First-principles data

Compound; Case; Method; Remark; Result
clean W(110) surface; "reaction Hf(MeCp)2Me2 → C14H19Hf* + H* (by C-H scission; Hf(MeCp)2Me2 = dimethylbis(methylcyclopentadienyl)hafnium) at a full inhibitor layer of acetic acid (bound by AcOH → C2H3O2* + ½ H2; 7.4 per nm²), cell footprint 1.48 nm², gas pressure set to 10 Pa"; transition-state theory on optB88-vdW//r2SCAN+rVV10; "not checked against measurements; from a constrained structure, not a true saddle; its electronic state is in doubt; the final products' energy is unknown; the inhibitors move aside, over an unknown barrier; with estimated vibrations"; "log10 of the site-normalized net reaction rate in s⁻¹ at 150 °C, with competing channels neglected -52.5; log10 of the site-normalized net reaction rate in s⁻¹ at 250 °C, with competing channels neglected -43.1; log10 of the site-normalized net reaction rate in s⁻¹ at 350 °C, with competing channels neglected -36.7"
clean Cu(111) surface; "HfCl4 adsorbed on a full inhibitor layer of isopropanol (bound by iPrOH → C3H7O* + ½ H2; 3.4 per nm²), cell footprint 1.48 nm², gas pressure set to 10 Pa"; transition-state theory on optB88-vdW//r2SCAN+rVV10; "not checked against measurements; the adsorbed precursor has a lower state, perhaps behind a barrier; with estimated vibrations"; common logarithm of the fraction of sites occupied by the intact molecule at equilibrium at 250 °C, disregarding reactions -7.8
TiN(111), with a full layer of O in the places of the next N, and H on one O in three; "bis(ethylcyclopentadienyl)ruthenium adsorbed on a full inhibitor layer of 3-hexyne (bound by hexyne + H* → C6H11*; 3.1 per nm²), less one molecule per cell,, 1.62 nm² cell"; transition-state theory on r2SCAN+rVV10; "not checked against measurements; with estimated vibrations"; log10 k_des (k_des in s⁻¹) for desorption of the intact molecule at 150 °C 12.4
amorphous SiO2 surface with an OH density of 4.1 nm⁻²; "MoCl5 adsorbed on a full inhibitor layer of (dimethylamino)dimethyl(3,3,3-trifluoropropyl)silane (bound by SiMe2(C2H4CF3)(NMe2) + H* → SiC5H10F3* + C2H7N; 2.1 per nm²), less one molecule per cell,, supercell area of 1.45 nm²"; rev-vdW-DF2//r2SCAN+rVV10; "not checked against measurements; one patch of a glass that a learned potential made; the slab has a lower form"; adsorption energy for molecular (undissociated) adsorption, negative if favourable -0.71 eV
hydroxylated (-111) surface of monoclinic HfO2 with terminal and bridging OH coverages of 2.3 and 2.3 nm⁻², respectively; reaction MoCl5 → MoCl4* + Cl*, supercell area of 1.31 nm²; r2SCAN+rVV10; "not checked against measurements; other bonds change too"; reaction energy with the products still adsorbed, referenced to the separated reactants -3.80 eV
clean Ru(0001) surface; "reaction Hf(NMe2)4 → Hf(NMe2)3* + NMe2* (Hf(NMe2)4 = tetrakis(dimethylamido)hafnium) at a full inhibitor layer of 1-octanethiol (bound by OctSH → C8H17S* + ½ H2; 5.7 per nm²), cell footprint 1.57 nm², gas pressure set to 10 Pa"; transition-state theory on optB88-vdW//r2SCAN+rVV10; "not checked against measurements; from a constrained structure, not a true saddle; the final products' energy is unknown; with estimated vibrations"; "log10 of the site-normalized net reaction rate in s⁻¹ at 150 °C, with competing channels neglected -123.3; log10 of the site-normalized net reaction rate in s⁻¹ at 250 °C, with competing channels neglected -101.1; log10 of the site-normalized net reaction rate in s⁻¹ at 350 °C, with competing channels neglected -85.9"
amorphous Al2O3 with 7.2 OH per nm²; "reaction MoCl5 → MoCl4* + Cl* at a full inhibitor layer of benzoic acid (bound by PhCOOH + OH* → C7H5O2* + H2O; 4.5 per nm²), less one molecule per cell,, 1.11 nm² cell"; rev-vdW-DF2//r2SCAN+rVV10; "not checked against measurements; from a constrained structure, not a true saddle; one patch of a glass that a learned potential made; the slab has a lower form"; "transition-state level, with the zero of energy at the separated reactants 0.60 eV; E_TS − E_IS, with the adsorbed state as initial state (IS) 1.30 eV; inhibitor-induced shift in transition-state energy (inhibited minus uninhibited surface, each at its best site) 2.01 eV"